Calculated properties

1. HfWO₄, thin film exposing the (010) face, about 10 Å thick ({110} on the underlying tetragonal axes): WC work function φ 3.61 eV
2. anatase IrO2 in I41/amd, (110) surface, 4.1 Å film: r2SCAN work function φ 5.32 eV
3. W2MoS4Se2, Fe substituting for W (next to 6 S) in a sheet, 16.7% Fe: PBEsol work function φ 4.73 eV
4. rock-salt CdO, (001) face, 7.1 Å film: AM05 (remark: doubtful) work function φ 4.82 eV
5. TiSi, thin film exposing the (010) face, about 10 Å thick, with Mo for the outermost Ti: SCAN work function φ 4.22 eV
6. PtNi2Al3 in Cmmm, (010) surface, 6.2 Å film: PBE work function φ 4.84 eV
7. TaGeSi in P3212, (0001) surface, 4.4 Å film: PBE work function φ 4.43 eV
8. HfZrTiN₃ in P3m1, (11-20) face, 9.4 Å film: r2SCAN work function φ 2.92 eV
9. CeFeCoGe₂ in I-4m2, (100) face, 4.0 Å film: PBEsol (remark: doubtful) work function φ 4.32 eV
10. InBi in P4/nmm, (100) face, 9.9 Å film: PBEsol work function φ 3.98 eV
11. MoSTe in R3m, sheet, 4 layers: r²SCAN+D3(BJ) (remark: doubtful) work function φ 6.02 eV
12. LaMnSi2 in Cmcm, (001) surface, 10.0 Å film: PBEsol work function φ 3.70 eV
13. Pd2GeSi in P21/m, (010) surface, 3.5 Å film: r2SCAN work function φ 4.71 eV
14. HfZrNbN₃ in Imm2, (010) face, 9.0 Å film: LDA work function φ 2.89 eV
15. AgCuAl₂ in Imm2, (100) face, 4.4 Å film: PW91 work function φ 4.18 eV
16. ZnSiSb₂ in R3m, (11-20) face, 6.4 Å film: r²SCAN+SOC work function φ 5.05 eV